Simulation summary

GGA-PBE run on GeHf5N8 (R-3m, No. 166) finished: hole mass (harmonic mean over directions) = 0.625 m_e
r²SCAN run on BiI3, two-dimensional crystal finished: hole mass (harmonic mean over directions) = 1.712 m_e